rev-vdW-DF2 gives a cluster of 2 Co atoms on α-cristobalite SiO<sub>2</sub>(101) terminated by 2.4 OSi(CH3)3 and 2.4 OH groups per square nanometer (lowest-energy geometry found, no chemical reaction with the support) (remark: the same calculation in r2SCAN+rVV10 missed its lab check; an atom lies within the surface; rests on an intact structure that is metastable against reacting with the surface) an E<sub>form</sub> per atom (vs. bulk metal) of 3.33 eV and a mean adsorption energy per atom relative to free atoms (positive = exothermic) of 1.84 eV.
DFT (r2SCAN) predicts that the manganese-containing Σ = 3 (110) twist boundary in body-centred cubic Mo (replacing Mo, 4.75 solute atoms per nm²) has a shortest Mn–Mo interatomic distance of 2.66 Å, a nearest-neighbor Mn-Mn distance (shortest) of 2.73 Å, a q<sub>Bader</sub>(Mn solute) of 0.22 e, a GB expansion along the plane normal, referenced to the clean GB of -0.06 Å and a magnetic moment at the Mn solute site of 3.42 μB.
HSE06 on r2SCAN+rVV10 geometries gives Pca21 Y:HfO<sub>2</sub> (12.5% Y on the cation sublattice, 3.12% compensating V_O on the O sublattice, dopants filling adjacent (001) cation planes in sequence) (mechanically free Hf<sub>28</sub>Y<sub>4</sub>O<sub>62</sub> cell, single-domain switching, spacer layers turning polar and polar layers nonpolar) (remark: not checked against measurements; a more distorted form of the stress-free polar phase is lower) a switching barrier E<sub>b</sub> of 32.4 meV per formula unit.
HSE06+D3(BJ)//r2SCAN+rVV10 predicts that the m-WO<sub>3</sub>(001)-supported Cu_2 cluster (bare support) (non-reacted adsorption configuration) (remark: the same calculation in r2SCAN+rVV10 missed its lab check; the two forms lie at unlike depths, so it's no preference of shape; the program warned about an electronic state) has a ΔE(upright or heaped − flat-lying) of 1.46 eV.